Computed values

| Crystal | Space group | Method | Computed least direct gap [eV] |
|---|---|---|---|
| La2MgO4 | C2/m | DFT-r2SCAN | 3.60 |
| cubic ordered Sc$_{0.25}$Al$_{0.75}$N | Pm-3m | DFT-HSE06 | 3.41 |
| ZnFeInO4 | P4122 | r2SCAN+U | 2.40 |
| Sc2SiSe5 | C2/m | r2SCAN+rVV10 | 1.45 |